| Compound | Symmetry | System | Functional | Remark | E<sub>vac</sub> − E<sub>CBM</sub> [eV] |
|---|---|---|---|---|---|
| phase II cesium nitrate | - | (11-20)-oriented surface, outermost layer O (out of 3 O), subsurface O, CsN (out of Cs<sub>3</sub>N<sub>3</sub>O<sub>2</sub>), a half-occupied layer of O and 2 O, from the bulk band edges | r2SCAN | - | 2.13 |
| Te<sub>3</sub>SeO<sub>8</sub> | P-1, #2 | (101)-oriented surface, outermost layer Te, subsurface O, from the bulk band edges | r2SCAN+rVV10 | - | 2.92 |
| BaSbO2Cl | Cmcm | (130) surface, ending in Cl over SbO2, from the bulk band edges | HSE06 | - | 1.55 |
| C<sub>14</sub>H<sub>20</sub>CoCuN<sub>4</sub>O<sub>12</sub> | P-1, #2 | (10-2)-oriented surface, outermost layer a half-occupied layer of H<sub>2</sub>O<sub>2</sub>, subsurface H, from the bulk band edges | r2SCAN+rVV10 | - | 3.89 |
| CuHgSCl | Pmma, #51 | (010)-oriented surface, outermost layer CuCl, subsurface HgS, from the bulk band edges | HSE06 | - | 4.49 |
| PrY3S6 | P21/m | (30-1) surface, ending in S over 2 S, from the bulk band edges | r2SCAN | 4f levels left out | 4.95 |
| RbH2I3O9 | P1 | (001) surface, ending in IO (out of IO2) over H (out of HI) and O, from the bulk band edges | r2SCAN | - | 2.29 |
| BiSb<sub>3</sub>S<sub>6</sub> | P2<sub>1</sub>/m, #11 | (10-1)-oriented surface, outermost layer Sb, subsurface S and S, from the bulk band edges | HSE06 | - | 3.87 |
| Si<sub>2</sub>BAs | I-42d, #122 | (101)-oriented surface, outermost layer Si, subsurface As, from the bulk band edges | HSE06 | - | 4.30 |
| Cs<sub>4</sub>Zn<sub>3</sub>F<sub>10</sub> | Cmce, #64 | (001)-oriented surface, outermost layer a half-occupied layer of F, subsurface Zn, from the bulk band edges | r2SCAN | - | 1.75 |
| PrVO<sub>3</sub> | P2<sub>1</sub>/c, #14 | (111)-oriented surface, outermost layer 4 O, subsurface O, from the bulk band edges | r2SCAN+U | 4f levels left out | 2.98 |
| GaTi2V2Se8 | Imm2 | (011) surface, ending in Ga over Se, from the bulk band edges | HSE06 | - | 4.98 |
| TiGeO<sub>4</sub> | I-4m2, #119 | (112)-oriented surface, outermost layer 2 O, subsurface TiGe, from the bulk band edges | r2SCAN | - | 5.57 |
| NaMgF3 | Pnma | (100) surface, ending in 2 F over Na, from the bulk band edges | r2SCAN | - | 1.34 |
| AgAlGe<sub>2</sub>O<sub>6</sub> | C2/c, #15 | (110)-oriented surface, outermost layer a half-occupied layer of O, subsurface a half-occupied layer of O and Ag, from the bulk band edges | HSE06 | - | 5.51 |
| Cu<sub>4</sub>Ga<sub>3</sub>AlSe<sub>8</sub> | P1, #1 | (001)-oriented surface, outermost layer Cu, subsurface Se, Cu, Se, Ga, Se, Ga, Se, Cu, Se, Cu, Se and Al, from the bulk band edges | r2SCAN | - | 4.27 |